First-principles data

Ru(0001) with a quarter monolayer of atomic oxygen adsorbed at hcp hollows in a (2×2) arrangement, Ru atom (bonded to 10 C) of intact adsorbed Ru(EtCp)2, adsorbed at a surface density of 0.99 × 10¹⁴ per cm²; r2SCAN on r2SCAN+rVV10 geometries; atoms-in-molecules (AIM) charge on Ru in the ground state 0.62 e; net Bader charge of the core-ionized ruthenium atom, core-hole charge included 0.36 e; adsorbate Bader electron gain in the core-hole state (overstates charge transfer) 0.58
bare RuAl(110), surface Ru atom (bonded to 6 Al and 4 Ru, and to B and Cl of the adsorbate; 0.1 Å above the adsorbate-free surface's top heavy atom; one of 2 alike) beside reacted BCl3 (split into BCl2 (on Ru) and Cl (on Al and Ru)), coverage 1.00 per nm²; r2SCAN on r2SCAN+rVV10 geometries (remark: other products may be lower); atoms-in-molecules (AIM) charge on Ru in the ground state -1.49 e; net Bader charge of the core-ionized ruthenium atom, core-hole charge included -1.39 e
(101) face of alpha-cristobalite SiO2 carrying 4.9 hydroxyls per square nanometre as single silanols, Ru atom (in C7H5O2Ru; bonded to 7 C, and to O of the surface) of the adsorbed product of the step O-H* + RuCpEt(CO)2 → O-Ru(C5H5)(CO)2* + C2H6, adsorbed at a surface density of 0.61 × 10¹⁴ per cm²; r2SCAN on r2SCAN+rVV10 geometries (remark: the product may have lower forms); atoms-in-molecules (AIM) charge on Ru in the ground state 0.92 e; net Bader charge of the core-ionized ruthenium atom, core-hole charge included 0.59 e; adsorbate Bader electron gain in the core-hole state (overstates charge transfer) 0.21
an extra Ru atom in amorphous Ta4N5, relaxed from the largest voids, mean over sites; r²SCAN (remark: a learned potential made the glass); net Bader charge on Ru at the saddle point of the lowest-barrier jump 0.05 e; V_Bader(Ru) at the lowest-barrier saddle point 17.1 Å³; magnetic moment of Ru at the saddle point of the lowest-barrier hop 0.0 μ_B; shortest interatomic distance to Ru at the saddle point of the minimum-barrier jump 2.08 Å
NiAl (space group Pm-3m, No. 221), substitutional Ru on the Al sublattice at an anti-phase boundary on (110), 1/2[1-11] translation, with the structure then moved off ideal parallel to the fault plane; r²SCAN; net atomic charge of Ru from Bader analysis, site nearest the fault plane -1.28 e; nearest-neighbor distance of Ru on the site nearest the fault plane 2.511 Å; QTAIM charge of Ru at a site remote from the fault -0.87 e; d_NN(Ru) far from the fault 2.561 Å; relaxation volume Ω_rel in the bulk-like region distant from the fault 1.5 Å³
V2N (space group P-31m), Ru migration by the vacancy mechanism, on V's site, paired with a vacancy of V; r²SCAN; Bader charge of Ru in the lowest-energy configuration -0.19 e; magnetic moment of Ru in the lowest-energy state 0.0 μ_B; relaxation volume in the lowest-energy state -1.6 Å³; shortest Ru-N distance in the lowest-energy state 2.03 Å
an extra Ru atom in amorphous Ru70Ta30, relaxed from the largest voids, mean over sites; r²SCAN (remark: a learned potential made the glass); net Bader charge on Ru at the saddle point of the lowest-barrier jump -0.47 e; V_Bader(Ru) at the lowest-barrier saddle point 15.9 Å³; magnetic moment of Ru at the saddle point of the lowest-barrier hop 0.0 μ_B; shortest interatomic distance to Ru at the saddle point of the minimum-barrier jump 2.40 Å
Al(111) (clean surface), Ru atom (in C8H10O2Ru; bonded to 6 C, and to 3 Al of the surface) of the adsorbed product of the step Ru(dmbd)(CO)3 → Ru(dmbd)(CO)2* + CO* (dmbd = 2,3-dimethylbutadiene), adsorbed at a surface density of 0.91 × 10¹⁴ per cm²; r2SCAN on r2SCAN+rVV10 geometries (remark: the product may have lower forms); atoms-in-molecules (AIM) charge on Ru in the ground state 0.02 e; net Bader charge of the core-ionized ruthenium atom, core-hole charge included -0.19 e; adsorbate Bader electron gain in the core-hole state (overstates charge transfer) 0.79
added Ru atom in a-In2O3, +4 charge state, average over supercells; r²SCAN (remark: a learned potential made the glass; charge or spin leaves the guest in some cells; an electronic state is unsure; a saddle is unconfirmed); Ru Bader charge, transition-state configuration of migration 1.79 e; total spin moment at the transition state (TS) of the hop 2 μ_B; shortest interatomic distance to Ru at the migration transition state 1.81 Å; strain energy of the amorphous host at the migration saddle point 10.12 eV